Simulation summary

According to PBE0-D3(BJ) on r²SCAN+rVV10 geometries, the reaction B-C + CH3OH → B-OCH3 + H-C of one molecule with one B-C bond in amorphous SiBCN with 8% H (modelled as Si28B24N54C8H10) (at one 1.6 Å bond picked as typical, with the attacked B bonded to 2 N and 1 C, and the leaving C to 2 B and 2 Si at angles of 92°, 118° and 121° to the bond) (remark: not checked against measurements; the glass is a bond-switching model; other bonds change too; this glass's gap and easiest reactions may be those of defects) has an energy of the molecular precursor state relative to the gas-phase molecule plus the empty glass of -1.00 eV.

According to r²SCAN on r²SCAN+rVV10 geometries, the reaction Si-O + HBr → Si-Br + H-O of one molecule with one Si-O bond in a-SiOC (9 at.% C, H-free, Si₄₂C₁₀O₆₄ supercell) (site selected for a low-lying product state, Si–O distance 1.67 Å, first shell of 4 O for the attacked Si and 2 Si for the leaving O, Si–O–Si = 133°) (remark: not checked against measurements; the glass is a bond-switching model) has an energy of the molecular precursor state relative to the gas-phase molecule plus the empty glass of -0.26 eV.

At the r²SCAN+rVV10 level, the reaction Si-O + HBr → Si-Br + H-O of one molecule with one Si-O bond in BPSG with an atomic ratio B:P:Si = 3:2:14 (modeled as Si₂₈B₆P₄O₇₅) (for a single site chosen for its low-energy transition state, bond length 1.62 Å, the Si under attack bound to 4 O and the departing O to 1 B and 1 Si at 123° to that bond) (remark: not checked against measurements; the glass is a bond-switching model) shows an energy of the molecular precursor state relative to the gas-phase molecule plus the empty glass of -0.35 eV.

According to rev-vdW-DF2 on r²SCAN+rVV10 geometries, the reaction Si-Si + H2 → Si-H + H-Si of one molecule with one Si-Si bond in amorphous Si₅₂N₅₆H₁₆ (a model of Si-rich SiN:H at 13 at.% H concentration) (at one 2.37 Å bond picked as typical, with the attacked Si bonded to 2 N and 2 Si, and the leaving Si to 1 H, 2 N and 1 Si at angles of 100°, 114° and 119° to the bond) (remark: not checked against measurements; the glass is a bond-switching model) has an energy of the molecular precursor state relative to the gas-phase molecule plus the empty glass of -0.12 eV.

At the r²SCAN+rVV10 level, the reaction Si-O + HCl → Si-Cl + H-O of one molecule with one Si-O bond in a-SiOCN (11 at.% H, Si₄₀O₄₀N₁₈C₁₀H₁₄ supercell) (at one Si–O–Si bridge of 144° chosen for a low-energy transition state and product, scissile bond 1.63 Å, 4 O around the attacked Si, 2 Si around the leaving O) (remark: not checked against measurements; the glass is a bond-switching model) shows an energy of the molecular precursor state relative to the gas-phase molecule plus the empty glass of -0.54 eV.

At the rev-vdW-DF2 on r²SCAN+rVV10 geometries level, the reaction Hf-N + H2 → Hf-H + H-N of one molecule with one Hf-N bond in Hf₂Si₂O₅N₂ glass (attack at Hf with 3 O and 4 N nearest neighbors, breaking a typical 2.22 Å bond to N, which has 4 Hf neighbors and bond angles of 94°, 112° and 113° with that bond) (remark: not checked against measurements; a learned potential made the glass; the search is unsure in glasses with a metal; includes a lasting rearrangement of the glass) shows an energy of the molecular precursor state relative to the gas-phase molecule plus the empty glass of -0.25 eV.

At the PBE0-D3(BJ) on r²SCAN+rVV10 geometries level, the reaction Ge-Se + HF → Ge-F + H-Se of one molecule with one Ge-Se bond in GeSe glass (site selected as typical, Ge–Se distance 2.4 Å, first shell of 4 Se for the attacked Ge and 2 Ge for the leaving Se, Ge–Se–Ge = 98°) (remark: not checked against measurements; a learned potential made the glass) shows an energy of the molecular precursor state relative to the gas-phase molecule plus the empty glass of -0.22 eV.

According to r²SCAN+rVV10, the reaction Si-N + HCl → Si-Cl + H-N of one molecule with one Si-N bond in Si₄O₅N₂ glass (one typical site, r(Si–N) = 1.73 Å, CN of attacked Si = 2 O + 2 N, CN of leaving N = 3 Si, θ(Si–N–Si) = 107°, 129° from the reacting bond) (remark: not checked against measurements; a learned potential made the glass) has an energy of the molecular precursor state relative to the gas-phase molecule plus the empty glass of -0.48 eV.

According to r²SCAN on r²SCAN+rVV10 geometries, the reaction Si-O + H2S → Si-SH + H-O of one molecule with one Si-O bond in organosilicate glass (SiCOH) with CH2 as a quarter of its bridges (modelled as Si32C16O48H32) (at one 1.63 Å bond picked for a low transition state, with the attacked Si bonded to 3 O and 1 C, and the leaving O to 2 Si at an angle of 138° to the bond) (remark: not checked against measurements; the glass is a bond-switching model) has an energy of the molecular precursor state relative to the gas-phase molecule plus the empty glass of -0.17 eV.